DFT results

| Compound | Symmetry | Functional | Remark | E$_{mix}$ (ref. EuF$_2$ and EuCl$_2$, both Fm$\bar{3}$m) [meV atom⁻¹] |
|---|---|---|---|---|
| Cl$_3$Eu$_2$F | Pn$\bar{3}$m | PBE | doubtful: it includes the strain energy of another functional's geometry | 113.9 |